DFT results

Within r2SCAN+rVV10, a shorted capacitor of tetragonal (P4mm) PbTiO3 (001) between SrO-ended SrRuO3(001) electrodes (17 cation planes thick, ending in TiO2, cubic perovskite SrRuO3 strained to fit the film, abrupt single-domain model) (remark: the same calculation in HSE06 missed its lab check; sensitive to spin; carriers spilled into the film in r2SCAN+rVV10, so barriers and fields reflect a pinned band edge, not the interface) is found to have an electron Schottky barrier height with polarization pointing away from the interface of 1.47 eV, an electron injection barrier at the electrode to which the polarization points of 0.00 eV, a hole SBH at the interface on the tail side of the polarization vector of 0.46 eV and a hole injection barrier at the electrode to which the polarization points of 1.93 eV.
Within HSE06 band edges on the r2SCAN+rVV10 line-up, an MFM capacitor at 0 V (ferroelectric: tetragonal P4mm PbTiO3 (001), both electrodes: Ir (001)) (17 cation planes thick, ending in TiO2, fcc Ir strained to fit the film, abrupt single-domain model) (remark: this method missed its lab check; carriers spilled into the film in r2SCAN+rVV10, so barriers and fields reflect a pinned band edge, not the interface) is found to have an electron Schottky barrier height with polarization pointing away from the interface of 0.96 eV, an electron injection barrier at the electrode to which the polarization points of 0.08 eV, a hole SBH at the interface on the tail side of the polarization vector of 1.93 eV and a hole injection barrier at the electrode to which the polarization points of 2.81 eV.
a wurtzite-type ZnO(0001) capacitor with Si-terminated NiSi2(111) electrodes at zero bias (film thickness 8 cation planes, fluorite NiSi2 electrodes strained to the film, sharp interfaces, single domain) was studied in RPBE on r2SCAN+rVV10 geometries (remark: the same calculation in HSE06 missed its lab check; carriers spilled into the film in r2SCAN+rVV10, so barriers and fields reflect a pinned band edge, not the interface), where its electron Schottky barrier height with polarization pointing away from the interface equals -0.72 eV, its electron injection barrier at the electrode to which the polarization points equals -0.14 eV, its hole SBH at the interface on the tail side of the polarization vector equals 1.63 eV and its hole injection barrier at the electrode to which the polarization points equals 1.05 eV.
Within PBEsol with a finer k-mesh on r2SCAN+rVV10 geometries, an MFM capacitor at 0 V (ferroelectric: tetragonal P4mm PbTiO3 (001), both electrodes: Pt (001)) (25 cation planes thick, ending in TiO2, fcc Pt strained to fit the film, abrupt single-domain model) (remark: the same calculation in HSE06 missed its lab check; a band edge may be pinned at the Fermi level) is found to have an electron Schottky barrier height with polarization pointing away from the interface of 0.72 eV, an electron injection barrier at the electrode to which the polarization points of 0.26 eV, a hole SBH at the interface on the tail side of the polarization vector of 0.97 eV and a hole injection barrier at the electrode to which the polarization points of 1.43 eV.
a short-circuited capacitor of tetragonal P4mm PbTiO3(001) with Ir-terminated IrAl(001) electrodes (16 cation planes thick, ending in TiO2 below and PbO above, CsCl-type IrAl strained to fit the film, abrupt single-domain model, polarized away from the top interface) was studied in TASK on r2SCAN+rVV10 geometries (remark: the same calculation in HSE06 missed its lab check; the electrode is strained by up to 8.3%; carriers spilled into the film in r2SCAN+rVV10, so barriers and fields reflect a pinned band edge, not the interface), where its electron Schottky barrier height with polarization pointing away from the interface equals 0.83 eV, its electron injection barrier at the electrode to which the polarization points equals -0.23 eV, its hole SBH at the interface on the tail side of the polarization vector equals 1.69 eV and its hole injection barrier at the electrode to which the polarization points equals 2.75 eV.
a ferroelectric Pca2_1 ZrO2(001) film sandwiched between Mo(110) electrodes under short-circuit conditions (6 cation layers thick, bcc Mo strained to match the film, single domain with abrupt interfaces, polarization relative to cubic fluorite) was studied in PBEsol on r2SCAN+rVV10 geometries (remark: the same calculation in HSE06 missed its lab check; the film is so thin that its interfaces distort its middle), where its electron Schottky barrier height with polarization pointing away from the interface equals 1.18 eV, its electron injection barrier at the electrode to which the polarization points equals 1.08 eV, its hole SBH at the interface on the tail side of the polarization vector equals 2.70 eV and its hole injection barrier at the electrode to which the polarization points equals 2.80 eV.
Within LDA on r2SCAN+rVV10 geometries, a shorted capacitor of wurtzite AlN (0001) between Ag(110) electrodes (8 cation planes thick, fcc Ag strained to fit the film, abrupt single-domain model) (remark: the same calculation in HSE06 missed its lab check; the electrode is strained by up to 7.0%; an electrode reconstructed) is found to have an electron Schottky barrier height with polarization pointing away from the interface of 3.49 eV, an electron injection barrier at the electrode to which the polarization points of 2.20 eV, a hole SBH at the interface on the tail side of the polarization vector of 0.79 eV and a hole injection barrier at the electrode to which the polarization points of 2.08 eV.
a ferroelectric Pca2_1 Hf0.5Zr0.5O2(001) film sandwiched between Mo(110) electrodes under short-circuit conditions (8-cation-layer monodomain film, cation-ordered, sharp interfaces, bcc Mo electrodes strained to the film lattice, 1/2 excess H per terminal cation at the top interface, P referenced to cubic fluorite and directed toward the top electrode) was studied in PBEsol with a finer k-mesh on r2SCAN+rVV10 geometries (remark: the same calculation in HSE06 missed its lab check), where its electron Schottky barrier height with polarization pointing away from the interface equals 1.47 eV, its electron injection barrier at the electrode to which the polarization points equals 1.57 eV, its hole SBH at the interface on the tail side of the polarization vector equals 2.57 eV and its hole injection barrier at the electrode to which the polarization points equals 2.47 eV.
Within LDA on r2SCAN+rVV10 geometries, an MFM capacitor at 0 V (ferroelectric: tetragonal P4mm KNbO3 (001), both electrodes: Au (001)) (17 cation planes thick, ending in KO, fcc Au strained to fit the film, abrupt single-domain model) (remark: the same calculation in HSE06 missed its lab check; a band edge is near the Fermi level in r2SCAN+rVV10, so carriers may spill into the film) is found to have an electron Schottky barrier height with polarization pointing away from the interface of 1.46 eV, an electron injection barrier at the electrode to which the polarization points of 1.10 eV, a hole SBH at the interface on the tail side of the polarization vector of 0.07 eV and a hole injection barrier at the electrode to which the polarization points of 0.43 eV.
Within PBEsol with a finer k-mesh on r2SCAN+rVV10 geometries, a wurtzite-phase Al0.67Sc0.33N(0001) layer between two platinum (111) contacts held at the same potential (8 cation planes thick, ordered alloy with zigzag chains of the rarer cation, at +2% biaxial strain, fcc Pt strained to fit the film, abrupt single-domain model) (remark: the same calculation in HSE06 missed its lab check) is found to have an electron Schottky barrier height with polarization pointing away from the interface of 1.33 eV, an electron injection barrier at the electrode to which the polarization points of 1.43 eV, a hole SBH at the interface on the tail side of the polarization vector of 0.98 eV and a hole injection barrier at the electrode to which the polarization points of 0.88 eV.
a shorted capacitor of tetragonal (P4mm) KNbO3 (001) between Ir-ended IrAl(001) electrodes (17 cation planes thick, ending in NbO2, CsCl-type IrAl strained to fit the film, abrupt single-domain model) was studied in LDA on r2SCAN+rVV10 geometries (remark: the same calculation in HSE06 missed its lab check; the electrode is strained by up to 6.1%; sensitive to the k-mesh; carriers spilled into the film in r2SCAN+rVV10, so barriers and fields reflect a pinned band edge, not the interface), where its electron Schottky barrier height with polarization pointing away from the interface equals 0.03 eV, its electron injection barrier at the electrode to which the polarization points equals -0.53 eV, its hole SBH at the interface on the tail side of the polarization vector equals 1.49 eV and its hole injection barrier at the electrode to which the polarization points equals 2.05 eV.
Within PBEsol with a finer k-mesh on r2SCAN+rVV10 geometries, a shorted capacitor of wurtzite AlN (0001) between LaO-ended LaNiO3(001) electrodes (8 cation planes thick, cubic perovskite LaNiO3 strained to fit the film, abrupt single-domain model) (remark: the same calculation in HSE06 missed its lab check; an electrode reconstructed; a band edge is near the Fermi level in r2SCAN+rVV10, so carriers may spill into the film) is found to have an electron Schottky barrier height with polarization pointing away from the interface of 4.02 eV, an electron injection barrier at the electrode to which the polarization points of 0.04 eV, a hole SBH at the interface on the tail side of the polarization vector of 0.04 eV and a hole injection barrier at the electrode to which the polarization points of 4.02 eV.
a shorted capacitor of polar (Pca21) HfO2 (001) between Ta-ended TaN(111) electrodes (8 cation planes thick, rock-salt TaN strained to fit the film, abrupt single-domain model, polarization counted from cubic fluorite) was studied in PBEsol on r2SCAN+rVV10 geometries (remark: the same calculation in HSE06 missed its lab check; an electrode reconstructed), where its electron Schottky barrier height with polarization pointing away from the interface equals 1.07 eV, its electron injection barrier at the electrode to which the polarization points equals 1.68 eV, its hole SBH at the interface on the tail side of the polarization vector equals 3.35 eV and its hole injection barrier at the electrode to which the polarization points equals 2.74 eV.
a ferroelectric Pca2_1 Hf0.5Zr0.5O2(001) film sandwiched between Zr-terminated ZrB2(0001) electrodes under short-circuit conditions (single-domain ordered-alloy film of 8 cation layers, abrupt interfaces, AlB2-type ZrB2 coherently strained to the film, cubic fluorite as the polarization reference) was studied in r2SCAN+rVV10 (remark: the same calculation in HSE06 missed its lab check; the film became distorted at an interface), where its electron Schottky barrier height with polarization pointing away from the interface equals 0.89 eV, its electron injection barrier at the electrode to which the polarization points equals 0.48 eV, its hole SBH at the interface on the tail side of the polarization vector equals 3.70 eV and its hole injection barrier at the electrode to which the polarization points equals 4.12 eV.
an MFM capacitor at 0 V (ferroelectric: tetragonal P4mm BaTiO3 (001), both electrodes: Au (001)) (16 cation planes thick, ending in TiO2 below and BaO above, fcc Au strained to fit the film, abrupt single-domain model, polarized toward the top interface) was studied in r2SCAN+rVV10 (remark: the same calculation in HSE06 missed its lab check; sensitive to the k-mesh; a band edge is near the Fermi level in r2SCAN+rVV10, so carriers may spill into the film), where its electron Schottky barrier height with polarization pointing away from the interface equals 0.20 eV, its electron injection barrier at the electrode to which the polarization points equals 0.37 eV, its hole SBH at the interface on the tail side of the polarization vector equals 2.03 eV and its hole injection barrier at the electrode to which the polarization points equals 1.86 eV.
a short-circuited SrRuO3/BaTiO3/SrRuO3 (001) capacitor with a tetragonal P4mm film and RuO2-terminated electrodes (17-cation-layer film, BaO termination, biaxial epitaxial strain of -1%, SrRuO3 (cubic perovskite) strained to the film lattice, abrupt monodomain model) was studied in LDA on r2SCAN+rVV10 geometries (remark: the same calculation in HSE06 missed its lab check; sensitive to spin; a band edge is near the Fermi level in r2SCAN+rVV10, so carriers may spill into the film), where its electron Schottky barrier height with polarization pointing away from the interface equals 0.82 eV, its electron injection barrier at the electrode to which the polarization points equals -0.06 eV, its hole SBH at the interface on the tail side of the polarization vector equals 0.96 eV and its hole injection barrier at the electrode to which the polarization points equals 1.84 eV.